Computed values

formula; system; functional; remark; bulk energy of the parent phase with respect to monoclinic P21/c bulk [meV per cation]
substrate-free ZrO2 film 3 cation layers thick, cut parallel to the (110) plane of the non-polar Pbcn crystal; Miller indices referred to a 5.0 × 5.6 × 5.2 Å cell, clean surface; r2SCAN+rVV10; not checked against measurements; 142.5
a free-standing (011) film of 10 cation layers cut from polar orthorhombic (Pca21) Hf0.5Zr0.5O2; polar axis c, Hf and Zr in alternate planes, bare; one-shot HSE06 on r2SCAN+rVV10 orbitals and geometries; not checked against measurements; 66.1
Pca2_1 HfO2 (001) slab in vacuum (6 cation layers); c as polar axis, both surfaces NH-substituted (1 NH for 1 O per 26 Å² on each), P+ and P− faces as cut; one-shot HSE06 on r2SCAN+rVV10 orbitals and geometries; not checked against measurements; 71.9